{"formula": "ordered Ga0.25Al0.75As", "sg": "R3m", "case": "biaxially strained by -2% in the (0001) plane", "xc": "HSEsol", "calculated minimum direct band gap [eV]": 2.227, "measured": "unstrained Ga0.25Al0.75As (alloy, F-43m): smallest direct gap 2.42 eV (300 K, Schottky barrier photoresponse)"}